cesium indium bromide (Cs₃In₂Br₇) [I4/mmm]
functional: r2SCAN+rVV10
energy of formation: -1.50 eV per atom

strontium titanium molybdenum oxide (Sr₃Ti₂MoO₉) [C2/m]
functional: HSE06 hybrid DFT
sizes of the largest moments within atomic spheres (Mo): 0.96 μB

Ir3PdAl4 [P4/mmm]
functional: r2SCAN meta-GGA
states at Fermi level with spin-orbit coupling: 0.28 per eV per atom

Y₄AuAsTe₂ [P2/m]
functional: r2SCAN+rVV10
elastic constant (C11): 109 GPa
elastic constant (C12): 38.4 GPa
elastic constant (C13): 57.2 GPa
elastic constant (C22): 120 GPa
elastic constant (C23): 54.4 GPa
elastic constant (C33): 95.7 GPa